Computed values

r²SCAN+rVV10 run on ZnO (0001) facet (wurtzite, fluorinated, bridging F density 5.6 nm⁻²) after an areal HF uptake of 3.7 nm⁻², removal of one surface atom as H2O(g), 1.08 nm² cell (remark: not checked against measurements; a rebuilt layer, which a real surface needn't reach; an upper bound; the polar slab has an unscreened field) finished: removal energy (at the easiest site found, with any ligands taken from the surface) = 2.25 eV
r²SCAN+rVV10 run on initially clean Ru(0001) after adsorption of 7.9 Cl atoms per nm², removal of one surface atom as RuCl3(g), 0.76 nm² cell (remark: not checked against measurements; an upper bound) finished: removal energy (at the easiest site found, with any ligands taken from the surface) = 7.35 eV
HSE06//r²SCAN+rVV10 run on HCl-covered rutile SnO2(110) (2.3 HCl/nm², initially bare), removal of one surface atom as H2O(g), 1.29 nm² cell (remark: not checked against measurements; an upper bound; sensitive to the slab's thickness) finished: removal energy (at the easiest site found, with any ligands taken from the surface) = 3.43 eV
RPBE//r²SCAN+rVV10 run on initially clean Al(111) after adsorption of 29.0 F atoms per nm², removal of one surface atom as Al(g), 0.83 nm² cell (remark: not checked against measurements; a rebuilt layer, which a real surface needn't reach; an upper bound) finished: removal energy (at the easiest site found, with any ligands taken from the surface) = 6.23 eV
rev-vdW-DF2//r²SCAN+rVV10 run on clean (10-10) surface of GaN following HF adsorption to a coverage of 6.1 molecules/nm², removal of one surface atom as NH3(g), 0.99 nm² cell (remark: not checked against measurements; an upper bound) finished: removal energy (at the easiest site found, with any ligands taken from the surface) = 5.38 eV
rev-vdW-DF2//r²SCAN+rVV10 run on initially clean Au(100) after adsorption of 5.9 Br atoms per nm², removal of one surface atom as AuBr(g), 1.34 nm² cell (remark: not checked against measurements; an upper bound) finished: removal energy (at the easiest site found, with any ligands taken from the surface) = 3.12 eV
rev-vdW-DF2//r²SCAN+rVV10 run on a-SiO2 with free OH groups (restructured, HCl uptake of 4.1 molecules nm⁻²), removal of one surface atom as H2O(g), 1.45 nm² cell (remark: not checked against measurements; a rebuilt layer, which a real surface needn't reach; an upper bound; one patch of a glass that a learned potential made) finished: removal energy (at the easiest site found, with any ligands taken from the surface) = 0.58 eV
rev-vdW-DF2//r²SCAN+rVV10 run on HF/Si(100) at a coverage of 1.7 HF per nm², starting from the clean p(2×2) buckled-dimer surface, removal of one surface atom as SiF(g), 1.18 nm² cell (remark: not checked against measurements; an upper bound) finished: removal energy (at the easiest site found, with any ligands taken from the surface) = 5.72 eV
r²SCAN+rVV10 run on initially clean Cu(110) after adsorption of 2.8 N atoms per nm², removal of one surface atom as Cu(g), 0.72 nm² cell (remark: not checked against measurements; an upper bound) finished: removal energy (at the easiest site found, with any ligands taken from the surface) = 4.79 eV
rev-vdW-DF2//r²SCAN+rVV10 run on initially bare (111)-oriented bixbyite In2O3 after a surface uptake of 4.5 × 10¹⁴ H atoms/cm², removal of one surface atom as H2O(g), 1.78 nm² cell (remark: not checked against measurements; a rebuilt layer, which a real surface needn't reach; an upper bound; electrons probably enter the slab's conduction band, so it's sensitive to the cell and method) finished: removal energy (at the easiest site found, with any ligands taken from the surface) = 1.07 eV
RPBE//r²SCAN+rVV10 run on initially clean amorphous InGaZnO4 after adsorption of 7.7 HCl/nm², removal of one surface atom as GaCl3(g), 1.16 nm² cell (remark: not checked against measurements; a rebuilt layer, which a real surface needn't reach; an upper bound; one patch of a glass that a learned potential made) finished: removal energy (at the easiest site found, with any ligands taken from the surface) = 2.01 eV
HSE06//r²SCAN+rVV10 run on Si0.5Ge0.5(100)-2×1 with one H per dimer atom, post-replacement of 0.8 H/nm² with I, removal of one surface atom as GeI(g), 1.23 nm² cell (remark: not checked against measurements; an upper bound; one random arrangement of the alloy) finished: removal energy (at the easiest site found, with any ligands taken from the surface) = 5.10 eV
r²SCAN+rVV10 run on fluorinated TiO2(110) (rutile, rearranged, with terminal F and μ-F) + 0.9 adsorbed HF per nm², removal of one surface atom as TiF4(g), 1.15 nm² cell (remark: not checked against measurements; an upper bound; sensitive to the slab's thickness) finished: removal energy (at the easiest site found, with any ligands taken from the surface) = 2.97 eV
r²SCAN+rVV10 run on initially clean Mo(110) after adsorption of 10.7 N atoms per nm², removal of one surface atom as Mo(g), 0.84 nm² cell (remark: not checked against measurements; a rebuilt layer, which a real surface needn't reach; an upper bound) finished: removal energy (at the easiest site found, with any ligands taken from the surface) = 5.84 eV
r²SCAN+rVV10 run on initially clean Pt(111) after adsorption of 22.5 O atoms per nm², removal of one surface atom as PtO2(g), 0.80 nm² cell (remark: not checked against measurements; a rebuilt layer, which a real surface needn't reach; an upper bound) finished: removal energy (at the easiest site found, with any ligands taken from the surface) = 5.79 eV
rev-vdW-DF2//r²SCAN+rVV10 run on hydroxylated monoclinic ZrO2(-111), with 4.5 bridging OH per nm², after adsorbing 3.0 HF per nm², removal of one surface atom as ZrF4(g), 1.33 nm² cell (remark: not checked against measurements; a rebuilt layer, which a real surface needn't reach; an upper bound) finished: removal energy (at the easiest site found, with any ligands taken from the surface) = 6.72 eV